Computed values

* AgGa₂AsSe₂ (space group I4̄m2, No. 119): Boltzmann equation in r2SCAN+rVV10 fraction of the phonon thermal conductivity carried by interband tunneling at 300 K (r2SCAN BTE) 6.42 %, κ_L,max/κ_L,min (r2SCAN+vdW, 300 K) 2.91, vdW-corrected r2SCAN phonon thermal conductivity κ_ph in the direction of poorest heat conduction at 300 K 0.77 W/mK, r2SCAN+vdW average phonon linewidth-to-frequency ratio at 300 K 3.9 %, direction-averaged lattice contribution to the thermal conductivity at 300 K from Boltzmann transport theory at the r2SCAN level 1.75 W/mK
* P₂Se₃ (space group P2₁/c, No. 14): Boltzmann equation in r2SCAN+rVV10 (remark: relaxed again to a volume 10% larger than its try's) fraction of the phonon thermal conductivity carried by interband tunneling at 300 K (r2SCAN BTE) 4.16 %, r2SCAN Boltzmann-transport lattice thermal conductivity anisotropy (highest/lowest direction) at 300 K 7.09, vdW-corrected r2SCAN phonon thermal conductivity κ_ph in the direction of poorest heat conduction at 300 K 0.79 W/mK, r2SCAN+vdW average phonon linewidth-to-frequency ratio at 300 K 1.0 %, direction-averaged lattice contribution to the thermal conductivity at 300 K from Boltzmann transport theory at the r2SCAN level 2.93 W/mK
* ordered Hg₀.₂₅Zn₀.₇₅O (space group Pmn2₁, No. 31): Boltzmann equation in r2SCAN fraction of the phonon thermal conductivity carried by interband tunneling at 300 K (r2SCAN BTE) 5.22 %, κ_ph anisotropy (most conductive over least conductive direction) at T = 300 K in r2SCAN 1.56, minimum over directions of the r2SCAN lattice thermal conductivity (LTC) at 300 K 3.48 W/mK, mean relative phonon linewidth at 300 K (r2SCAN) 2.0 %, direction-averaged lattice contribution to the thermal conductivity at 300 K from Boltzmann transport theory at the r2SCAN level 4.52 W/mK
* perovskite LaScO₃: Boltzmann equation in r2SCAN fraction of the phonon thermal conductivity carried by interband tunneling at 300 K (r2SCAN BTE) 8.54 %, r2SCAN Boltzmann-transport lattice thermal conductivity anisotropy (highest/lowest direction) at 300 K 1.17, smallest eigenvalue of the κ_L tensor at 300 K (r2SCAN-BTE) 4.71 W/mK, mean ratio of phonon line width to phonon frequency at 300 K (DFT-BTE, r2SCAN) 2.64 %, Tr(κ_L)/3 (r2SCAN, T = 300 K) 5.13 W/mK